formula & space group & system & theory & remark & surface energy [J/m²] \\
\hline
trigonal Sr2CN2F2 & P-3m1 & (11-20) face, 6.0 Å thick film & optB88-vdW & doubtful: it includes the strain energy of another functional's geometry & 0.8 \\
orthorhombic HgZn4S3Se2 & Imm2 & (100) face, 3.9 Å thick film & hybrid DFT (HSE06) & - & 0.3 \\
tetragonal Ir3Rh & I4/mmm & (100) face, 9.5 Å thick film & BEEF-vdW & doubtful: it includes the strain energy of another functional's geometry & 2.8 \\
tetragonal LuAu4 & I4/m & (100) face, 9.9 Å thick film & BLYP & doubtful: it includes the strain energy of another functional's geometry & 1.1 \\